Computed values

rhombohedral PdHfO₃ (palladium hafnium oxide) (space group R3̄) (ε_[0001] = +3%, uniaxial) was studied in GGA-PBE, where its lattice constant a equals 5.445 Å, its lattice constant c equals 15.23 Å, its density equals 8.485 g/cm³, its mean distance to the nearest neighbour equals 2.086 Å, its shortest distance from Hf to its first shell of neighbours equals 2.038 Å and its longest distance from Hf to its first shell of neighbours equals 2.194 Å.
SnSiO4 (space group P321) was studied in GGA-PBEsol (remark: doubtful), where its lattice constant a equals 5.314 Å.
Within GGA-PBEsol, rhombohedral RbLaAsCl (space group R3m) (-1% isotropic strain within the (0001) plane) is found to have a lattice constant a of 4.387 Å, a lattice constant c of 23.33 Å, a density of 4.288 g/cm³, a mean distance to the nearest neighbour of 3.076 Å, a shortest distance from As to its first shell of neighbours of 2.880 Å and a longest distance from As to its first shell of neighbours of 2.880 Å.
Within r2SCAN meta-GGA, cubic Y₂C₃ (yttrium carbide) (space group I4̄3d) is found to have a lattice constant a of 8.243 Å, a density of 5.071 g/cm³, a mean distance to the nearest neighbour of 1.803 Å, a shortest distance from C to its first shell of neighbours of 1.332 Å and a longest distance from C to its first shell of neighbours of 1.332 Å. As measured, it has a = 8.214 Å (Pu2C3 type, cubic) and a density of 5.09 g/cm³ (Pu2C3 type, X-ray density; prepared at 70 kbar, 1300 C, X-ray diffraction).